With PET-OMat-S (machine-learned potential), we obtain for Ru3Ir2Co5 (P3m1) an energy of formation of 0.07 eV per atom.